Calculated properties

compound  symmetry  case  theory  remark  result
HfN  Fm-3m  Ca migration by the vacancy mechanism, on Hf's site, paired with a vacancy of Hf, rich limits set by the pure elements or spontaneous vacancies, ignoring other compounds  r2SCAN meta-GGA  this method missed its lab check; diffusion in real samples may be far faster  Q with thermal equilibrium vacancies (Hf-rich limit) 5.62 eV; Q with thermal equilibrium vacancies (N-rich limit) 4.73 eV
α-cristobalite SiO2(101) with 4.9 single silanols per nm²  -  O atom (in C9H22O4V; bonded to H and V; accepting 2 H bonds from O, donating an H bond to O) of the adsorbed product of the step O-H* + VO(OiPr)3 → O-V(OH)(OiPr)3*, coverage 0.61 per nm²  HSE06 ΔSCF on r2SCAN+rVV10 geometries  not checked against measurements; the product may have lower forms  core-level O 1s binding-energy shift (relative to O bonded to V in gaseous VO(OiPr)3) 0.61 eV
La replacing Si near the interface of Si4O5N2 on Si(001)  -  1.5 Å into the amorphous Si4O5N2 from interface 2, at a site bonded to 1 N + 3 O  HSE06 hybrid DFT  one site in one model; this method missed its lab check  (0/-1) charge transition level above the Si VBM 0.48 eV; CTL (0/-1) depth below the Si CBM 0.65 eV; ε(0/-1) − E_VBM, a-Si4O5N2 2.73 eV; CTL (0/-1) depth below the a-Si4O5N2 CBM 3.27 eV
h-BN  P63/mmc  Be on B's site next to O on N's site, at the measured lattice, charge 0, atom: Be with 2 N at 1.53 Å and 1 O at 1.58 Å, part of the defect  r2SCAN meta-GGA  -  ground-state partial charge on beryllium from Bader analysis 1.67 e
gas-phase ligand exchange PtH(CH3)2Cp + AlH3 → PtH2(CH3)Cp + AlH2(CH3)  -  -  r2SCAN-D4//ωB97X-D3(BJ)  not checked against measurements  enthalpy change at 298 K from the separated reactants to the singlet activated complex of step 2 of 2 -39.3 kJ/mol
W on Ga's site with added H near the interface of amorphous Al2O3 on β-Ga2O3(-201)  -  0.3 Å into the β-Ga2O3 from interface 1  HSE06 hybrid DFT  one site in one model; a metastable level; includes a wider rearrangement of the stack; its depth differs with its charge; not checked against measurements  Fermi-level position of the -1/-2 charge-state crossover above the β-Ga2O3 VBM 3.80 eV
perovskite BaZrO3 supercell of 8 formula units with 1 Zr replaced by Al and 1 H added interstitially  -  lowest arrangement found, stress-free, space group P1, pseudocubic axes a ≤ b ≤ c  GGA-PBEsol  not checked against measurements; functionals disagree on whether it's polar; includes local shifts around the defects  site-averaged Zr polar displacement δ_a 0.010 Å; average Zr polar off-centering along b 0.000 Å; average c-axis polar displacement of zirconium atoms 0.036 Å
the gas-phase reaction Ti(NMe2)3(Me-amd) → Ti(NMe2)3 + Me-amd  -  Me-amd: N,N'-dimethylacetamidinato  a collision-limit estimate on CCSD(T)//PBE0-D3(BJ)  not checked against measurements; the program warned about an electronic state  log10 of an upper bound on the high-pressure rate constant in s⁻¹ at 200 °C -24.2; log10 of an upper bound on the high-pressure rate constant in s⁻¹ at 300 °C -16.4; log10 of an upper bound on the high-pressure rate constant in s⁻¹ at 400 °C -11.0
AlI on the Al-terminated (10-11) surface of Ni2Al3  -  -  r2SCAN+rVV10//rev-vdW-DF2  the same calculation in rev-vdW-DF2 missed its lab check  adsorption energy ΔE_ads (exothermic negative) -2.72 eV; formation energy w.r.t. Al(s) + HI(g) + H2(g) -1.86 eV
amorphous oxide of In and Ga in the atomic ratio 2:1  -  H atom (neighbours Ga at 1.64 Å (which has 4 O), In at 2.26 Å (5 O); nearest O at 2.53 and 2.75 Å) at an O vacancy holding one H (charge +1; as H on metal; the missing O was bonded to 2 In and 2 Ga; nearest metals Ga at 1.8 Å, In at 2.2 Å, Ga at 2.3 Å, In at 2.4 Å and Ga at 3.4 Å)  r2SCAN meta-GGA  such values missed their lab check, which had only other elements; a learned potential made the glass; the structure isn't a minimum in HSE06  electric quadrupole coupling constant C_Q of the ²H nucleus 0.064 MHz; quadrupole asymmetry parameter η 0.10
aqueous conversion of [Fe(NH2OH)2(H2O)4]²⁺ (octahedral, quintet, ligand bound by 1 O on N and 1 amine N, protonated at O on N and amine N) to [Fe(NH2OH)2(H2O)4]²⁺ (octahedral, quintet, ligand bound by 2 O on N, protonated at amine N ×2)  -  ligand, in any protonation state: hydroxylamine  PBE0-D3(BJ)/SMD//B3LYP-D4 with no outer waters  not checked against measurements  standard ΔG at 25 °C 13.5 kJ/mol
amorphous oxide of In and Zn in the atomic ratio 5:1  -  In atom (bonded to 5 O; to 6 O without the defect; 2.53 Å from the defect) at an O vacancy holding one H (charge +1; as H on metal; the missing O was bonded to 4 In; nearest metals In at 2.0 Å, In at 2.4 Å, In at 2.5 Å, In at 2.7 Å and Zn at 3.1 Å)  LAK on r2SCAN geometries  such values missed their lab check, which had only other elements; a learned potential made the glass  ¹¹⁵In NMR quadrupolar coupling parameter C_Q 334 MHz